{"compound": "Sn2Co3La", "space_group": "P6_3/mmc", "method": "DFT-r2SCAN", "reflectance at 450 nm [%]": 44, "reflectance at 550 nm [%]": 48, "reflectance at 633 nm [%]": 49, "reflectance at 650 nm [%]": 52}
{"compound": "Ni14CuSi", "space_group": "Amm2", "method": "DFT-r2SCAN", "resistivity × MFP, worst axis [×10⁻¹⁶ Ω m²]": 11.7, "spin polarization of the current [%]": 45}
{"compound": "ilmenite-type TiMnO3", "method": "r2SCAN+U", "Vzz at the Mn nucleus [×10²¹ V/m²]": 1.06, "ηQ(Mn)": 0.00, "abs(CQ) for Mn [MHz]": 8.42, "highest ν_NQR(Mn) [MHz]": 2.53, "Vzz at the Ti nucleus [×10²¹ V/m²]": 2.58, "ηQ(Ti)": 0.00}
{"compound": "ZnAu6Pd5", "space_group": "Cmmm", "method": "DFT-r2SCAN", "atomic volume [Å³ per atom]": 16}